{"formula": "AlInPSb", "sg": "Pmm2, #25", "xc": "SevenNet-l3i5 (machine-learned potential)", "lowest optical phonon at the zone centre (negative if imaginary) [cm⁻¹]": 77.40}
{"formula": "CdS₂Zn", "sg": "P3m1, #156", "case": "-2.4% uniaxial strain along [1-100]", "xc": "Stillinger-Weber (force field)", "volume [Å³ per atom]": 21.9}
{"formula": "Au₅Cu₃", "sg": "I4/mmm, #139", "xc": "MACE-MPA-0 (machine-learned potential)", "formation energy [eV per atom]": -0.01}
{"formula": "AlB₂ (aluminum diboride)", "sg": "P6/mmm, #191", "case": "-4.5% biaxial strain in the (0001) plane, other dimensions held", "xc": "PBEsol", "mean distance to the nearest neighbour [Å]": 1.877, "shortest distance from Al to its first shell of neighbours [Å]": 2.322, "longest distance from Al to its first shell of neighbours [Å]": 2.322}
{"formula": "As₅Ga₄In", "sg": "I4̄, #82", "xc": "r2SCAN", "volume [Å³ per atom]": 23.8}
{"formula": "ZrTi2Nb2N5", "sg": "R3m", "case": "+4.5% shear strain between [0001] and [1-100]", "xc": "PET-OMat-S (machine-learned potential)", "energy relative to the unstrained cell [meV/atom]": 11.46, "shear stress [GPa]": 7.729}
{"formula": "CuLiSb", "sg": "P6₃mc, #186", "xc": "PET-OMAD-S (machine-learned potential)", "volume [Å³ per atom]": 17.4}
{"formula": "GaO₃Y", "sg": "R3̄c, #167", "case": "on the lattice of YAlO3", "xc": "r2SCAN", "remark": "doubtful", "hole mass (harmonic mean over directions) [m_e]": 1.286}
{"formula": "S₂Se₂SnZr", "sg": "Pm, #6", "xc": "LDA", "density of states within about 0.2 eV of the Fermi level [states/eV per atom]": 0.202}
{"formula": "CdMg₄S₅", "sg": "R3m, #160", "xc": "PBEsol", "electron effective mass [electron masses]": 0.24}
{"formula": "AlGaP₂", "sg": "P3m1, #156", "case": "+1.2% biaxial strain in the (11-20) plane", "xc": "SevenNet-l3i5 (machine-learned potential)", "energy relative to the unstrained cell [meV/atom]": 2.954, "mean in-plane stress, positive in tension [GPa]": 1.877}
{"formula": "KTaO2S", "sg": "P4mm", "xc": "PET-OMat-S (machine-learned potential)", "remark": "without LO-TO splitting", "highest zone-center phonon [cm⁻¹]": 530}